| compound | symmetry | case | theory | result |
|---|---|---|---|---|
| orthorhombic ordered Ge0.1875Si0.8125 | Pmm2 | neutral Li interstitial defect (Li_i), cell size N_atoms = 32 | HSE06 | theoretical largest energy gap near the Fermi level 0.906 eV; theoretical E_LUMO − E_HOMO 0.000 eV |
| WSi2C3 | Imm2 | (100) surface, 9.1 Å film | HSE06 | mean density of states in a window of roughly ±0.2 eV centred on EF 0.200 states/eV per atom |